DFT results

We ran HSE06 ΔSCF on r2SCAN geometries on an In atom (with a share of the trapped electrons; neighbours O at 2.02, 2.20 and 2.24 Å; nearest metal In at 2.77 Å; 2.14 Å from the defect) at an O vacancy holding one H (charge -1; as H on metal; the missing O was bonded to 2 In and 1 Zn; nearest metals In at 2.1 Å, In at 2.1 Å, Zn at 2.2 Å, Zn at 2.7 Å and Zn at 3.6 Å) in low-density amorphous InGaZnO4 (4.75 g/cm³) (remark: not checked against measurements; a learned potential made the glass; metals trap two of the electrons, and in HSE06 such forms are almost never as stable as charge +1; without the cell's charged background, about 0.2 eV higher per unit of positive charge) and found that its core-level In 3d binding-energy shift (relative to its element's mean in the defect-free film) is -0.01 eV.